Computed values

According to rev-vdW-DF2, Si2GeO6 (C2) ((001) in-plane biaxial strain of +0.8%) (remark: doubtful) has a directional harmonic mean hole mass ⟨1/m_h*⟩⁻¹ of 3.271 m_e.
At the HSE06@PBE level, Cs2S3 (Cmc2_1) shows a calculated energy gap of 2.40 eV.
According to PBE, InAl2GaO6 (R3) (+3% biaxial strain parallel to (0001), zero out-of-plane strain) has an ε(0) of 16.8.
At the PBEsol level, Fe4N (P-43m) shows a D(E) averaged from about 0.2 eV below to about 0.2 eV above E_F of 1.196 states/eV per atom, a spin polarization near E_F of -59.82 % and a highest spin magnetic moment among all atomic sites of 1.773 μ_B. Experiment gives Fe4N (γ' antiperovskite, Pm-3m) an ordered moment of 2.98 μB (for Fe, corner site Fe I).